[r2SCAN with spin-orbit coupling] MgZn2Te3 [Cc, no. 9]: band gap with spin-orbit coupling in r2SCAN = 1.90 eV